First-principles data

transition-state theory with Eckart tunneling on r²SCAN-D4//ωB97X-D3(BJ) gives the gas-phase protolysis Ir(EtCp)(cod) + HI → Ir(cod)I + EtCpH (EtCpH: 1-ethylcyclopentadiene, cod: 1,5-cyclooctadiene) (remark: the same calculation in ωB97M-V missed its lab check on rates) a log₁₀ of the rate coefficient in cm³ molecule⁻¹ s⁻¹ at 100 °C in the high-pressure limit of -20.5, a log₁₀ of the rate coefficient in cm³ molecule⁻¹ s⁻¹ at 200 °C in the high-pressure limit of -19.2, a log₁₀ of the rate coefficient in cm³ molecule⁻¹ s⁻¹ at 300 °C in the high-pressure limit of -18.3 and a log₁₀ of the rate coefficient in cm³ molecule⁻¹ s⁻¹ at 400 °C in the high-pressure limit of -17.6.
transition-state theory with Eckart tunneling on PW6B95-D3(BJ)//ωB97X-D3(BJ) gives the gas-phase ligand-exchange reaction VOCl3 + BH3 → VH(O)Cl2 + BH2Cl (remark: not checked against measurements; overstated, as the saddle lies below the reactants) a log₁₀ of the rate coefficient in cm³ molecule⁻¹ s⁻¹ at 100 °C in the high-pressure limit of -12.4, a log₁₀ of the rate coefficient in cm³ molecule⁻¹ s⁻¹ at 200 °C in the high-pressure limit of -11.9, a log₁₀ of the rate coefficient in cm³ molecule⁻¹ s⁻¹ at 300 °C in the high-pressure limit of -12.1 and a log₁₀ of the rate coefficient in cm³ molecule⁻¹ s⁻¹ at 400 °C in the high-pressure limit of -12.2.